Calculated properties

Q: What does DD-PBE0 on HSE06 geometries give for a Ga atom occupying a Sn lattice site in cassiterite (tin dioxide) (charge 0, spin 1/2, about C2v symmetry, nucleus: Sn with 6 O at 2.05 to 2.09 Å, 4.75 Å from the atom with the most spin) (remark: the isotropic part lacks core polarization)?
A: The isotropic ¹¹⁹Sn hyperfine coupling a is 11.5 MHz and the axial ¹¹⁹Sn hyperfine coupling b (A∥ = a + 2b) is 0.45 MHz.